Simulation summary

Formula & Symmetry & Method & Remark & Result \\
\hline
Cd3Cs2Te4 & Ibam & r2SCAN+rVV10 & - & lattice thermal conductivity along the a axis at 300 K from the Boltzmann transport equation with r2SCAN 0.56 W m⁻¹ K⁻¹; r2SCAN lattice thermal conductivity κL in the b direction at 300 K from the phonon Boltzmann equation 0.59 W m⁻¹ K⁻¹; κph ∥ c (300 K, BTE, r2SCAN) 0.44 W m⁻¹ K⁻¹; phonon mean free path at which the normalized cumulative κL reaches 0.5 (BTE with r2SCAN, T = 300 K) 12.4 nm; mean κ_lat at 300 K with no phonon–isotope scattering (r2SCAN phonon BTE) 0.53 W m⁻¹ K⁻¹; four-phonon contribution to the total scattering rate of heat-carrying phonons at 300 K (BTE, r2SCAN) 14.0 % \\
TiFeTe & F-43m & r2SCAN meta-GGA & - & lattice thermal conductivity along the a axis at 300 K from the Boltzmann transport equation with r2SCAN 24.17 W m⁻¹ K⁻¹; r2SCAN lattice thermal conductivity κL in the b direction at 300 K from the phonon Boltzmann equation 24.17 W m⁻¹ K⁻¹; κph ∥ c (300 K, BTE, r2SCAN) 24.17 W m⁻¹ K⁻¹; phonon mean free path at which the normalized cumulative κL reaches 0.5 (BTE with r2SCAN, T = 300 K) 66.2 nm; mean κ_lat at 300 K with no phonon–isotope scattering (r2SCAN phonon BTE) 25.70 W m⁻¹ K⁻¹; four-phonon contribution to the total scattering rate of heat-carrying phonons at 300 K (BTE, r2SCAN) 2.6 % \\
HgCuAgGeSe4 & I-4 & r2SCAN+rVV10 & without scattering by electrons & lattice thermal conductivity along the a axis at 300 K from the Boltzmann transport equation with r2SCAN 0.64 W m⁻¹ K⁻¹; r2SCAN lattice thermal conductivity κL in the b direction at 300 K from the phonon Boltzmann equation 0.64 W m⁻¹ K⁻¹; κph ∥ c (300 K, BTE, r2SCAN) 0.51 W m⁻¹ K⁻¹; mean κ_lat at 300 K with no phonon–isotope scattering (r2SCAN phonon BTE) 0.60 W m⁻¹ K⁻¹; LTC in the direction of easiest heat flow at 300 K from the phonon Boltzmann equation at the r2SCAN level 0.64 W m⁻¹ K⁻¹ \\
MgCaBaP2 & Cmc21 & r2SCAN meta-GGA & - & lattice thermal conductivity along the a axis at 300 K from the Boltzmann transport equation with r2SCAN 3.64 W m⁻¹ K⁻¹; r2SCAN lattice thermal conductivity κL in the b direction at 300 K from the phonon Boltzmann equation 2.05 W m⁻¹ K⁻¹; κph ∥ c (300 K, BTE, r2SCAN) 2.60 W m⁻¹ K⁻¹; phonon mean free path at which the normalized cumulative κL reaches 0.5 (BTE with r2SCAN, T = 300 K) 33.7 nm; mean κ_lat at 300 K with no phonon–isotope scattering (r2SCAN phonon BTE) 2.80 W m⁻¹ K⁻¹; four-phonon contribution to the total scattering rate of heat-carrying phonons at 300 K (BTE, r2SCAN) 5.3 % \\